orthorhombic BaMgAg<sub>2</sub>(131) slab (Cmcm, #63) by PET-MAD => MLIP transition-state energy for NH<sub>3</sub> dissociation on MLIP-relaxed structures 0.43 eV, MLIP molecular adsorption energy of NH<sub>3</sub> (MLIP-relaxed structures) -0.69 eV, dissociative adsorption energy of NH<sub>3</sub> with fragments on neighboring sites, relaxed and evaluated with a machine-learned potential -0.81 eV
orthorhombic SrCoN(110) slab (Cmcm, #63) by PET-MAD => MLIP transition-state energy for NH<sub>3</sub> dissociation on MLIP-relaxed structures -0.31 eV, MLIP molecular adsorption energy of NH<sub>3</sub> (MLIP-relaxed structures) -0.82 eV, dissociative adsorption energy of NH<sub>3</sub> with fragments on neighboring sites, relaxed and evaluated with a machine-learned potential -0.53 eV
tetragonal MoGe<sub>2</sub>(001) slab by PET-MAD => MLIP transition-state energy for NH<sub>3</sub> dissociation on MLIP-relaxed structures 0.38 eV, MLIP molecular adsorption energy of NH<sub>3</sub> (MLIP-relaxed structures) -0.80 eV, dissociative adsorption energy of NH<sub>3</sub> with fragments on neighboring sites, relaxed and evaluated with a machine-learned potential -0.10 eV
hexagonal CaNi<sub>3</sub>Zn<sub>2</sub>(10-10) slab (P6/mmm, #191) by PET-MAD => MLIP transition-state energy for NH<sub>3</sub> dissociation on MLIP-relaxed structures -0.34 eV, MLIP molecular adsorption energy of NH<sub>3</sub> (MLIP-relaxed structures) -0.78 eV, dissociative adsorption energy of NH<sub>3</sub> with fragments on neighboring sites, relaxed and evaluated with a machine-learned potential -2.03 eV
orthorhombic GdCu<sub>2</sub>(110) slab (Imma, #74) by PET-MAD => MLIP transition-state energy for NH<sub>3</sub> dissociation on MLIP-relaxed structures -0.74 eV, MLIP molecular adsorption energy of NH<sub>3</sub> (MLIP-relaxed structures) -1.32 eV, dissociative adsorption energy of NH<sub>3</sub> with fragments on neighboring sites, relaxed and evaluated with a machine-learned potential -2.07 eV
HfTiNi2P2 (Pmn21), (120) surface by PET-MAD => MLIP transition-state energy for NH<sub>3</sub> dissociation on MLIP-relaxed structures -0.43 eV, MLIP molecular adsorption energy of NH<sub>3</sub> (MLIP-relaxed structures) -1.47 eV, dissociative adsorption energy of NH<sub>3</sub> with fragments on neighboring sites, relaxed and evaluated with a machine-learned potential -1.88 eV
tetragonal ThMn<sub>2</sub>Si<sub>2</sub>(001) slab (I4/mmm, #139) by PET-MAD => MLIP transition-state energy for NH<sub>3</sub> dissociation on MLIP-relaxed structures 0.05 eV, MLIP molecular adsorption energy of NH<sub>3</sub> (MLIP-relaxed structures) -0.79 eV, dissociative adsorption energy of NH<sub>3</sub> with fragments on neighboring sites, relaxed and evaluated with a machine-learned potential -1.64 eV
tetragonal LaFe<sub>2</sub>Si<sub>2</sub>(001) slab (I4/mmm, #139) by PET-MAD => MLIP transition-state energy for NH<sub>3</sub> dissociation on MLIP-relaxed structures 0.12 eV, MLIP molecular adsorption energy of NH<sub>3</sub> (MLIP-relaxed structures) -0.85 eV, dissociative adsorption energy of NH<sub>3</sub> with fragments on neighboring sites, relaxed and evaluated with a machine-learned potential -0.44 eV
tetragonal ScCo<sub>2</sub>Si<sub>2</sub>(001) slab (I4/mmm, #139) by PET-MAD => MLIP transition-state energy for NH<sub>3</sub> dissociation on MLIP-relaxed structures -0.15 eV, MLIP molecular adsorption energy of NH<sub>3</sub> (MLIP-relaxed structures) -1.04 eV, dissociative adsorption energy of NH<sub>3</sub> with fragments on neighboring sites, relaxed and evaluated with a machine-learned potential -1.00 eV